Calculated properties

| formula | space group | system | method | result |
|---|---|---|---|---|
| CaCdSn₃O₈ | #8 | - | PBEsol | bulk modulus 117 GPa |
| ordered Ga₀.₇₅Al₀.₂₅P | #160 | ε_[0001] = -0.8%, uniaxial | PBEsol | E_strain 0.715 meV per atom; uniaxial tensile stress (negative in compression) -1.260 GPa |